amorphous Ru₆₅P₃₅ (a-Ru₆₅P₃₅), formed by rapid cooling of the melt; PBEsol (remark: a learned potential made the glass); electronic density of states at the Fermi energy 0.71 states/(eV atom)
iridium in Fm3̄m, isolated 0.67 nm thick (111) slab, thickness of 3 atomic planes; PBEsol + non-self-consistent spin-orbit coupling on rescaled r²SCAN geometries; N(EF) 1.41 states/(eV atom)